monolayer GeS in the SnS structure, in a form with no polar shift, on the polar form's lattice | GGA-PBEsol (remark: not checked against measurements) | energy relative to the polar form: 99.54 meV per 4-atom cell
monolayer SnSe in the SnS structure, nonpolar phase at the polar phase's lattice constants, under +2% biaxial strain | DFT-LDA (remark: not checked against measurements) | energy relative to the polar form: 5.83 meV per 4-atom cell
an SnS-type monolayer of GeSe, at -2% biaxial strain, in a form with no polar shift, on the polar form's lattice | DFT-LDA (remark: not checked against measurements) | energy relative to the polar form: 10.09 meV per 4-atom cell
an SnS-type monolayer of SnTe, at -2% biaxial strain, in a form with no polar shift, on the polar form's lattice | GGA-PBEsol (remark: not checked against measurements; it has no polar well) | energy relative to the polar form: 0.00 meV per 4-atom cell
an SnS-type monolayer of SnS, at +4% strain along the armchair axis with the other axis held, in a form with no polar shift, on the polar form's lattice | HSE06 on r2SCAN+rVV10 geometries (remark: not checked against measurements) | energy relative to the polar form: 231.31 meV per 4-atom cell